Calculated properties

Calculations on Ga substituting for Al (12-fold site) in CoAl4 (space group I4/mmm) (1 in 36) with optB86b-vdW yield a DOS near E<sub>F</sub> (about ±0.4 eV) of 0.440 states/eV per atom.
With BEEF-vdW, we obtain for a 2D slab of PtSe₄V (space group #12) (1 layer) a largest single-site spin moment (m<sub>max</sub>) of 1.174 μ_B.